Compound & Space group & Theory & Vacuum work function [eV] \\
\hline
Ti$_3$Si(110) surface & P4$_2$/n & r²SCAN & 3.7 \\
monoclinic Ta$_6$S(10$\bar{1}$) surface & - & r²SCAN & 3.8 \\